DFT results

r2SCAN+rVV10 predicts that a ferroelectric Pca2_1 Hf0.5Zr0.5O2(001) film sandwiched between W(110) electrodes under short-circuit conditions (8 cation planes thick, ordered alloy, bcc W strained to fit the film, abrupt single-domain model, polarization counted from cubic fluorite, with V in place of all the outermost cations and 1/2 O added for each outermost cation at its top interface, polarized away from the top interface) (remark: not checked against measurements; sensitive to spin) has an electric displacement field in the film's middle of 54.5 μC/cm².